DFT results

Task: estimate the r2SCAN result for hexagonal YCoGa (space group No. 189).
Answer: formation energy per atom -0.36 eV/atom

Q: What does HSE06 give for Mn2Pd3 (space group I4/mmm) (remark: not the ground state; doubtful: it includes the strain energy of another functional's geometry)?
A: The formation energy per atom is -0.61 eV/atom.

Q: What does r²SCAN-L give for trigonal MgCd3SeTe3 (space group No. 156) (remark: doubtful: it includes the strain energy of another functional's geometry)?
A: The formation energy per atom is -0.68 eV/atom.

Q: What does SevenNet-l3i5 (machine-learned potential) give for tetragonal SrPdNiSb2 (space group No. 129)?
A: The formation energy per atom is -0.66 eV/atom.

Q: What does r2SCAN give for ZnCd4SeSTe3 (space group Cm)?
A: The formation energy per atom is -0.62 eV/atom.

Q: What does LDA give for trigonal AuAg4In (space group No. 156) (remark: doubtful: it includes the strain energy of another functional's geometry)?
A: The formation energy per atom is 0.04 eV/atom.

Task: estimate the WC result for triclinic K4In3GaS8 (space group No. 1) (remark: doubtful: it includes the strain energy of another functional's geometry).
Answer: formation energy per atom -1.03 eV/atom

Q: What does r²SCAN+D3(BJ)-ATM give for MgLaSc2Pd4 (space group R-3m) (remark: doubtful: it includes the strain energy of another functional's geometry)?
A: The formation energy per atom is -0.81 eV/atom.

Q: What does HSE06 give for rhombohedral PbSnPo2 (space group No. 166) (remark: doubtful: it includes the strain energy of another functional's geometry)?
A: The formation energy per atom is -0.25 eV/atom.

Q: What does r2SCAN give for cubic LaYPdCu (space group No. 216)?
A: The formation energy per atom is -0.48 eV/atom.

Q: What does OFR2 give for rhombohedral AgNCO (space group No. 148) (remark: doubtful: it includes the strain energy of another functional's geometry)?
A: The formation energy per atom is 0.36 eV/atom.

Q: What does r2SCAN give for tetragonal FeRh2Al3 (space group No. 123) (remark: doubtful: it includes the strain energy of another functional's geometry)?
A: The formation energy per atom is -0.85 eV/atom.

Task: estimate the optB88-vdW result for tetragonal MoAl4 (space group No. 87) (remark: doubtful: it includes the strain energy of another functional's geometry).
Answer: formation energy per atom -0.20 eV/atom

Task: estimate the HSE06 result for BaRu2O6 (space group Pbam) (remark: doubtful: it includes the strain energy of another functional's geometry).
Answer: formation energy per atom -1.23 eV/atom

Task: estimate the optB88-vdW result for Ti6Ir7Al16 (space group Fm-3m) (remark: doubtful: it includes the strain energy of another functional's geometry).
Answer: formation energy per atom -0.77 eV/atom

Task: estimate the MACE-MPA-0 (machine-learned potential) result for hexagonal Zr3Mn3Ge2Si (space group No. 189).
Answer: formation energy per atom -0.64 eV/atom

Q: What does r2SCAN give for orthorhombic CaAu5Ga2 (space group No. 71)?
A: The formation energy per atom is -0.39 eV/atom.

Task: estimate the optPBE-vdW result for rhombohedral MnFeNi2 (space group No. 160) (remark: doubtful: it includes the strain energy of another functional's geometry).
Answer: formation energy per atom 0.05 eV/atom

Task: estimate the HSE06 result for cubic GeC2N4 (space group No. 224) (remark: doubtful: two programs disagree under PBEsol).
Answer: formation energy per atom 0.22 eV/atom

Q: What does PBEsol give for tetragonal MnCoNi2 (space group No. 123)?
A: The formation energy per atom is -0.02 eV/atom.

Task: estimate the HSE06+D3(BJ) result for an atomically thin sheet of monoclinic Pt4S3Se3Te2 (space group No. 8) (layer number N = 1) (remark: doubtful: it includes the strain energy of another functional's geometry).
Answer: formation energy per atom -0.33 eV/atom

Task: estimate the r²SCAN+D3(BJ) result for orthorhombic Sr3Bi2O (space group No. 63).
Answer: formation energy per atom -1.68 eV/atom

Task: estimate the r2SCAN result for cubic Rb2InBiI6 (space group No. 225).
Answer: formation energy per atom -1.13 eV/atom

Q: What does PBEsol give for tetragonal Ti5ZnGa2 (space group No. 139)?
A: The formation energy per atom is -0.33 eV/atom.

Task: estimate the optPBE-vdW result for monoclinic Zr2TaSe5Te (space group No. 8) (remark: doubtful: it includes the strain energy of another functional's geometry).
Answer: formation energy per atom -1.08 eV/atom

Q: What does MACE-MPA-0 (machine-learned potential) give for trigonal Ru2RhCo3 (space group No. 156)?
A: The formation energy per atom is 0.09 eV/atom.

Q: What does HSE06 give for Rb2PdH2 (space group I4/mmm)?
A: The formation energy per atom is -0.31 eV/atom.

Task: estimate the r2SCAN result for tetragonal NpCuPO (space group No. 129).
Answer: formation energy per atom -1.84 eV/atom

Task: estimate the SOGGA result for orthorhombic CdZnSn2Sb4 (space group No. 40) (remark: doubtful: it includes the strain energy of another functional's geometry).
Answer: formation energy per atom 0.06 eV/atom

Task: estimate the PBEsol result for orthorhombic La3Ir (space group No. 62).
Answer: formation energy per atom -0.43 eV/atom

Task: estimate the HSE06 result for Zn2SeTe (space group I-42d).
Answer: formation energy per atom -0.73 eV/atom

Task: estimate the vdW-DF-C09 result for monoclinic IrNiCu2Ag3 (space group No. 8) (remark: doubtful: it includes the strain energy of another functional's geometry).
Answer: formation energy per atom 0.28 eV/atom